DFT (r2SCAN) run on LaRu₂Al₂B (P4/mmm, tetragonal) finished: largest phonon frequency in the Brillouin zone = 684 1/cm, phonon band center = 262 1/cm, T_D derived from the average phonon frequency = 503 K, largest phonon DOS gap = 101 1/cm, vibrational energy at 0 K = 48.8 meV per atom, specific heat at constant volume at 298 K = 0.316 kJ/(kg K)